Boltzmann equation in r2SCAN predicts that Sc2Se2S (Fddd) (temperature: 300) has a r2SCAN BTE lattice thermal conductivity at 300 K, averaged over x, y and z of 4.23 W/mK, a smallest eigenvalue of the κL tensor at 300 K (r2SCAN-BTE) of 4.04 W/mK, a lattice thermal conductivity anisotropy ratio κ_max/κ_min at 300 K (BTE, r2SCAN) of 1.10, a mean relative phonon linewidth at 300 K (BTE, r2SCAN) of 1.44 % and a wave-like tunneling fraction of the lattice thermal conductivity at 300 K from the Boltzmann transport equation with r2SCAN of 6.90 %.

r2SCAN's bands fitted to HSE06's (with spin-orbit coupling) gives In6MoO12 (R-3) an energy gap Eg of the band structure used, at the HSE06+SOC level of 3.74 eV.

DFT-r2SCAN predicts that the (11-1) surface plane of LaCuSe2 (P21/c) has an E_surf of 0.40 J/m2.

DFT-r2SCAN gives BaZnBe2O4 (P-62c) an atomic volume of 12.1 Å³/atom.

DFT-r2SCAN predicts that YTiB4 (Cmmm) has a G-modulus of 175 GPa and a Young's modulus E of 403 GPa.

DFT-HSE06 gives SbAsSe3 (Pnma) an average in-plane hole effective mass (HSE06) of 0.52 m0.

DD-r2SCANH with spin-orbit coupling gives ZnAl2GeN4 (I-42m) a minimum direct energy gap less the fundamental gap with the dielectric-dependent hybrid DD-r²SCANH of 0.00 eV.

DFT-r2SCAN predicts that LiSc3S4 (Cmmm) has a r2SCAN resistivity of a square wire of width 8 nm at 300 K of 41.1 μΩ cm.